* reaction of Si(NHSiH3)(OH)2-NHSiH3 (Si3N4 cluster model) with two HF in water to break the Si–N bond, 3 additional explicit water molecules, 1 M preassociated etchant, alternative associative pathway, not the lowest path found: LC-ωPBE-D3(BJ)/SMD//B3LYP-D4 (remark: this method missed its lab check; ωB97M-V's Si-N barriers are far below those from measured etch rates) overall free-energy barrier ΔG‡ (25 °C, largest climb from the reactants or any earlier minimum) 50.3 kJ mol⁻¹
* aqueous cleavage of the Si-O bond of Si(C(CH3)3)(CH3)2-OSiH3 (a cluster model of a silylated oxide or low-k film) by HF, reactants plus 3 explicit H2O, etchant conc. 1 M, direct non-adduct route: ωB97M-V/C-PCM//B3LYP-D4 (remark: this method missed its lab check) overall free-energy barrier ΔG‡ (25 °C, largest climb from the reactants or any earlier minimum) 132.3 kJ mol⁻¹, log₁₀(k_TST/s⁻¹) per bond (25 °C, [etchant] = 1 M) -10.4
* aqueous cleavage of the In-N bond of In(OH)F(H2O)-NHIn(OH)2(H2O) (a cluster model of InN) by H2O2 (keeping its O-O bond), with 3 extra explicit water molecules and 1 M etchant, route where the new group first attaches to the metal: PBE0-D3(BJ)/SMD//B3LYP-D4 (remark: this method missed its lab check; the metal has fewer neighbors than in many solids, so may react far more easily than its film; the metal may hold too few waters; ωB97M-V's barriers on metals are below measured ones; forms with a further bridge, which can be much lower, were left out) effective activation Gibbs energy at 25 °C (maximum rise above the lowest preceding minimum, reactants and off-path minima included) 61.5 kJ mol⁻¹, log₁₀(k_TST/s⁻¹) per bond (25 °C, [etchant] = 1 M) 2.0
* wet-chemical scission of the organosilicate low-k model compound Si(OSiH3)(OH)2–CH3 at its Si–C bond by OH⁻ plus N(CH3)4⁺ in aqueous medium, explicit solvation by 3 extra waters, 1 molar etchant in preassociated form, associative channel: LC-ωPBE-D3(BJ)/SMD//B3LYP-D4 (remark: this method missed its lab check; B3LYP-D4 and ωB97M-V disagree, so the saddle may be misplaced) overall free-energy barrier ΔG‡ (25 °C, largest climb from the reactants or any earlier minimum) 142.2 kJ mol⁻¹, log₁₀(k_TST/s⁻¹) per bond (25 °C, [preassociated etchant] = 1 M) -12.1
* Si(OH)-Si bond at a vertex of a ten-atom silicon cage with H caps, as on Si(111), under oxidation by ClO⁻ in water, microsolvated by 3 additional H2O, etchant at 1 M, multistep oxidative route, not the lowest identified: r2SCAN-D4/SMD//B3LYP-D4 (remark: this method missed its lab check; only the oxidant's O transfer was searched, and its Cl transfer may be much faster) overall free-energy barrier ΔG‡ (25 °C, largest climb from the reactants or any earlier minimum) 39.5 kJ mol⁻¹
* reaction of neutral HF with Si(OH)3-CF3 in water that breaks the Si-C bond (cluster model of an as-made or post-plasma low-k film), 1 M etchant, 3 more waters treated explicitly, associative channel: r2SCAN-D4/SMD//B3LYP-D4 (remark: this method missed its lab check) overall free-energy barrier ΔG‡ (25 °C, largest climb from the reactants or any earlier minimum) 78.8 kJ mol⁻¹, log₁₀(k_TST/s⁻¹) per bond (25 °C, [etchant] = 1 M) -1.0
* aqueous-phase H2O2/NH3 oxidation of the Si–Si bond in a SiF3-SiH3 cluster representing silicon, explicit solvation +3 H2O, 1 M etchant, components pre-bound, alternative to the lowest path located, stepwise oxidation: r2SCAN-D4/SMD//B3LYP-D4 (remark: this method missed its lab check) overall free-energy barrier ΔG‡ (25 °C, largest climb from the reactants or any earlier minimum) 31.1 kJ mol⁻¹
* scission of the Si-O bond of Si(OH)3-OSi(CH3)3 by water with the help of H3PO4 in aqueous medium, with Si(OH)3-OSi(CH3)3 a cluster model of a silylated oxide or low-k film, 1 M etchant, 3 more waters treated explicitly, associative channel, distinct from the lowest-lying path found: ωB97M-V/SMD//B3LYP-D4 (remark: this method missed its lab check; a structure keeps a stray imaginary mode; the vibrations don't confirm a saddle) overall free-energy barrier ΔG‡ (25 °C, largest climb from the reactants or any earlier minimum) 85.0 kJ mol⁻¹
* neutral Si–N hydrolysis of Si(NH2)3-NH2 (Si3N4 cluster model) in water, 1 further explicit water, in pure water, an alternative to the lowest path found, associative path: PBE0-D3(BJ)/SMD//B3LYP-D4 (remark: this method missed its lab check; ωB97M-V's Si-N barriers are far below those from measured etch rates) overall free-energy barrier ΔG‡ (25 °C, largest climb from the reactants or any earlier minimum) 88.0 kJ mol⁻¹
* acid hydrolysis of the Si–O bond in the SiO2 cluster model Si(OH)3-OSi(OH)2F by aqueous H3O⁺, 1 M etchant, 3 more waters treated explicitly, associative channel: r2SCAN-D4/SMD//B3LYP-D4 (remark: this method missed its lab check; a structure keeps a stray imaginary mode; probably too high, as the hydronium must stay beside the bond) overall free-energy barrier ΔG‡ (25 °C, largest climb from the reactants or any earlier minimum) 82.4 kJ mol⁻¹, log₁₀(k_TST/s⁻¹) per bond (25 °C, [etchant] = 1 M) -1.6
* Si-O bond cleavage in Si(OSiH3)3-OH by H2O(aq) aided by AcOH, with Si(OSiH3)3-OH as a model cluster for SiO2, 1 M etchant, 3 more waters treated explicitly, associative channel, distinct from the lowest-lying path found: PBE0-D3(BJ)/SMD//B3LYP-D4 (remark: this method missed its lab check) overall free-energy barrier ΔG‡ (25 °C, largest climb from the reactants or any earlier minimum) 70.9 kJ mol⁻¹
* aqueous Si-O scission with HF2⁻ as the etching species (Si(OH)2F-OSi(OH)3 cluster for SiO2), 1 M etchant, 4 more waters treated explicitly, associative channel: PBE0-D3(BJ)/SMD//B3LYP-D4 (remark: this method missed its lab check; the vibrations don't confirm a saddle) overall free-energy barrier ΔG‡ (25 °C, largest climb from the reactants or any earlier minimum) 48.2 kJ mol⁻¹, log₁₀(k_TST/s⁻¹) per bond (25 °C, [etchant] = 1 M) 4.3